Computed values

With PBEsol ΔSCF on r²SCAN+rVV10 geometries, we obtain for a surface Hf atom (bonded to 6 O, and to Cl of the adsorbate; 1.0 Å below the adsorbate-free surface's top heavy atom) beside reacted Si2Cl6 (split into Cl4Si2 (on O) and 2 × Cl (on Hf)) on bare monoclinic-phase HfO2 (001) substrate (coverage = 0.95/nm2) (remark: its lab check passed, but had no case like this; the surface is metastable, as it has a lower form; other products may be lower; less sure for a transition metal in a compound) a ΔBE(Hf 4f7/2) vs. the substrate peak of 0.14 eV.